| compound | symmetry | system | theory | remark | result |
|---|---|---|---|---|---|
| rutile-type TiO2 with 1 Al and 1 Ta substituted on the Ti sublattice per 8-formula-unit cell | - | (110)-oriented film constrained to the IrO2 lattice, most stable arrangement tested, Cm phase, ideal rutile frame with a ≤ b, single-domain state at fixed strain and 0 K | r2SCAN+rVV10 with its own Born charges and ε∞ | this method missed its lab check; for one orientation of the dopants; the cell is polar, so this may be a frozen ferroelectric's response; undoped rutile TiO2 comes out much too soft | static permittivity along a 156; static permittivity along b 156; static permittivity along c 201 |
| reaction Al(Me-amd)(CH3)* → Al(Me-amd)* + CH3* on Ru(10-11) | - | Me-amd: N,N'-dimethylacetamidinate | optB88-vdW//rev-vdW-DF2 | this method puts whole depositions too far uphill | reaction energy (each species adsorbed separately) -0.16 eV |
| gas-phase reaction YCp2I → YCp2 + I | - | - | ωB97M-V//PBE0-D3(BJ) | not checked against measurements | bond dissociation enthalpy at 298 K 399.5 kJ/mol; Gibbs energy of reaction at 298 K and 1 bar 360 kJ/mol; Gibbs energy of reaction at 500 K and 1 bar 332 kJ/mol; Gibbs energy of reaction at 700 K and 1 bar 303 kJ/mol |
| gas-phase dissociative ionization e⁻ + Ta(NtBu)H3 → TaH3⁺ + NtBu + 2 e⁻ | - | - | ωB97M-V//ωB97X-D3(BJ) | not checked against measurements | thermochemical threshold energy at 0 K 14.25 eV |
| clean Mo(110) | - | tricarbonyl(cycloheptatriene)molybdenum adsorbed on a full inhibitor layer of bis(dimethylamino)dimethylsilane (bound by SiMe2(NMe2)2 → SiC6H17N2* + ½ H2; 2.0 per nm²), cell footprint 1.54 nm² | transition-state theory on optB88-vdW//r2SCAN+rVV10 | not checked against measurements; it binds more strongly between the inhibitors; with estimated vibrations | Arrhenius activation energy of molecular desorption (250 °C) 0.73 eV; log10 of the rate constant of molecular desorption in s⁻¹ (150 °C) 9.2; log10 of the rate constant of molecular desorption in s⁻¹ (250 °C) 10.9; log10 of the rate constant of molecular desorption in s⁻¹ (350 °C) 12.0 |
| beta-silicon nitride | - | point defect Nb_Si, minimum-energy configuration at every charge state | DFT-r2SCAN | the supercell may bias an open shell's anisotropy; not checked against measurements | slope of the formation energy with tensile biaxial strain in the (001) plane (charge -1, Fermi level at the valence band top) -242 meV/%; slope of the formation energy with tensile strain under uniaxial stress along [100] (charge -1, Fermi level at the valence band top, minimum over orientations) -165 meV/%; slope of the formation energy with tensile strain under uniaxial stress along [100] (charge -1, Fermi level at the valence band top, maximum over orientations) -20 meV/% |
| reaction RhCp(CO)2* + O* → Rh(cyclo[CCHCHCHCH])(CO)2* + OH* on Rh(111) precovered with 10.2 O per nm² | - | 1.57 nm² of surface per periodic cell | r2SCAN+rVV10//rev-vdW-DF2 | the same calculation in rev-vdW-DF2 missed its lab check on clean surfaces' barriers; the slab's lower magnetic state isn't used; the clean surface's cell may differ in width; it binds differently on the clean surface | energy of the transition state less that on the clean surface, both relative to the gas 2.20 eV |
| CH3OH(ads) → CH2OH(ads) + H(ads) on Al-terminated Al3Ti(110) | - | - | r2SCAN+rVV10//rev-vdW-DF2 | the same calculation in rev-vdW-DF2 missed its lab check | activation barrier from the adsorbed reactant 1.74 eV; energy of the transition state relative to the gas-phase reactant 0.96 eV |
| wurtzite GaN | P63mc | Ge on Ga's site next to P on N's site, charge +1, atom: P with 1 Ge at 2.18 Å and 3 Ga at 2.22 to 2.23 Å, part of the defect | HSE06 ΔSCF on r2SCAN geometries | such values missed their lab check, which had only other elements | core-level P 2p binding-energy shift (relative to P on Ga's site at charge +2) -5.37 eV |
| TiSi2(001) (Strukturbericht C54, clean surface) | - | C atom (in C6H7; bonded to H and 2 C, and to Ti of the surface; one of 4 alike) of reacted Pt(MeCp)Me3 (split into C3H9Pt (on Si and Ti) and C6H7 (on Ti)), coverage = 0.64/nm2 | r2SCAN on r2SCAN+rVV10 geometries | the thin slab distorts; the surface is metastable, as it has a lower form; other products may be lower | Bader charge of C (ground state) -0.18 e; Bader charge of C (with the core hole, counting its charge) -1.28 e; adsorbate's gain of Bader electrons with the core hole (which overstates the charge transfer) 0.67; range of the initial-state C 1s shifts over the like atoms (highest less lowest) 0.13 eV |
| an adlayer of CH on Cu(111) | - | 0.9 nm² cell | rev-vdW-DF2 | - | work function (1.1 per nm²) 4.96 eV; mean Bader charge per adsorbate (1.1 per nm²) -0.53 e; work function (4.4 per nm²) 4.76 eV; mean Bader charge per adsorbate (4.4 per nm²) -0.53 e |
| reaction Mo(CF3)Cl5(g) → MoCl5(g) + CF3(g) | - | - | r2SCAN-D4//ωB97X-D3(BJ) | not checked against measurements | bond dissociation energy at 0 K 0.51 eV |